Within r²SCAN+rVV10, one triplet O2 molecule in amorphous SiO2 of ordinary density, built by bond switching (at one cell's lowest site, centred 3.02 Å from the nearest atom of the undisturbed glass, closest contact O to O 3.02 Å, at rest) (remark: the glass is a bond-switching model; the search can miss sites where the gas takes an electron or reacts) is found to have a maximum guest harmonic frequency in the frozen-host approximation of 1630 cm^-1, a 2nd highest harmonic eigenfrequency of the guest with the glass immobilised of 110 cm^-1, a 3rd highest harmonic frequency from the guest-only partial Hessian of 100 cm^-1, a harmonic wavenumber ν̃ of the 4th highest guest mode in a rigid glass matrix of 70 cm^-1, a harmonic wavenumber ν̃ of the 5th highest guest mode in a rigid glass matrix of 60 cm^-1 and a harmonic wavenumber ν̃ of the 6th highest guest mode in a rigid glass matrix of 50 cm^-1.